Calculated properties

| Compound | Space group | Theory | Compression modulus [GPa] |
|---|---|---|---|
| magnesium manganese gold telluride (MgMn3Au2Te12) | P2/m, No. 10 | r²SCAN | 31 |
| Y-Os-Ir compound Y2Os3Ir | R-3m, No. 166 | r²SCAN | 219 |
| MoFe3Pt4 | P4/mmm | r²SCAN | 225 |
| Ca2MgScAlSiO8 | P21/m, No. 11 | r²SCAN | 115 |
| silver gallium telluride (AgGa3Te5) | P213, No. 198 | r²SCAN+rVV10 | 24 |
| Mo3O2S4 | Cm, No. 8 | r²SCAN | 45 |
| AlSi3C3N | Pmn21 | r²SCAN | 223 |
| GaNbSi22O48 | P1, No. 1 | r²SCAN+rVV10 | 41 |
| antimony(V) fluoride | C2/c, No. 15 | r²SCAN+rVV10 | 22 |
| Mn-Pt-Cu compound Mn2Pt5Cu | Cmmm, No. 65 | r²SCAN | 212 |
| bismuth magnesium vanadium oxide (BiMg2V3O12) | C2/c, No. 15 | r²SCAN+U | 75 |
| Pa-Co-Sn compound PaCoSn | F-43m, No. 216 | r²SCAN | 134 |
| GdTi4C2O4 | P2/m | r²SCAN | 187 |
| silver beryllium gallium telluride (AgBeGaTe3) | Cm, No. 8 | r²SCAN+rVV10 | 52 |
| Co-Ir-Al compound Co3Ir4Al | P4/mmm, No. 123 | r²SCAN | 252 |
| Na2SbAsTe4 | P2/m, No. 10 | r²SCAN+rVV10 | 35 |
| BaAg(SO4)2 | C2/m, No. 12 | r²SCAN | 44 |
| scandium iridium arsenide (ScIr5As) | P4/mmm, No. 123 | r²SCAN | 255 |
| Ta-Ir-Au compound TaIrAu | Pnma, No. 62 | r²SCAN | 253 |
| scandium gallium oxide (ScGaO3) | R3c, No. 161 | r²SCAN | 194 |
| Li2PbMgSn2O8 | P43212 | r²SCAN | 100 |
| Na2Ag3MgTe4 | P-3m1 | r²SCAN | 30 |
| magnesium zinc manganese oxide (MgZnMnO4) | P4122, No. 91 | r²SCAN+U | 177 |
| scandium indium sulfide (ScInS3) | Pnma, No. 62 | r²SCAN | 30 |
| ordered AlSb0.5As0.5 | C2, No. 5 | r²SCAN+rVV10 | 66 |
| SbO(SO4)F | P21/c | r²SCAN+rVV10 | 49 |
| tetrachloroplumbane | C2/c, No. 15 | r²SCAN+rVV10 | 10 |
| Sr3Ir8Ge7Si | Amm2, No. 38 | r²SCAN | 104 |
| SrLaMgSbO6 | Pc | r²SCAN | 141 |
| bismuth titanium fluoride (Bi6TiF22) | P-1, No. 2 | r²SCAN | 34 |
| CsHf8Ta8C8P4Se8 | P-6m2 | r²SCAN | 59 |
| Mn2AlO6 | P42/mnm | r²SCAN | 238 |